orthorhombic VCoSi(210) surface [Pnma]
functional: r²SCAN
surface energy: 2.49 J/m²

Ti5Ru6Al [Immm], (100) surface
functional: r²SCAN
surface energy: 2.78 J/m²